DFT results

* AlN2Sc (P3m1), under 10 GPa pressure: r2SCAN meta-GGA lowest zone-center optical phonon frequency (negative if imaginary) 67.50 cm^-1, average high-frequency dielectric constant 5.626, mean long-wavelength refractive index 2.372, birefringence Δn (ne − no) 0.104